BeCd₂Se₂Te (#156) by DFT (PBEsol) -> electron effective mass 0.10 m_0
Ca2ScTaO6 (P4/mmm) by DFT-LDA (remark: doubtful) -> electron effective mass 0.40 m_0
aluminum arsenide, +1% biaxial strain in the (001) plane by DFT (PBEsol) (remark: doubtful: the result may have an error that comes from the set-up or the analysis) -> electron effective mass 0.33 m_0; vs observed: unstrained AlAs (F-43m): electron mass = 0.71 m_e (density-of-states, X minimum)
KS (P-62m) by AM05 -> electron effective mass 0.50 m_0
Sn2PtS5Se (Cm), +3% biaxial strain in the (100) plane by PBE+D3(BJ) (remark: doubtful: the k-points may have missed a band edge, or a crossing of bands) -> electron effective mass 1.18 m_0
BaPO2I (Cmcm) by r2SCAN+D3(BJ) -> electron effective mass 0.97 m_0
indium tantalate (#65) by mBJ -> electron effective mass 0.96 m_0
GeSi3O8 (P3m1) by r2SCAN+rVV10 -> electron effective mass 0.58 m_0
AlBAs₂ (#24), -2% uniaxial strain along [001] by LAK -> electron effective mass 0.39 m_0
NaHSn₂O₅ (#8), on the lattice of NaHZr2O5 by SCAN -> electron effective mass 0.27 m_0
LuAl₃O₆ (#146), +2.25% biaxial strain in the (11-20) plane by DFT (PBE) -> electron effective mass 0.35 m_0
Cd5SeTe4 (Imm2) by r2SCAN meta-GGA -> electron effective mass 0.09 m_0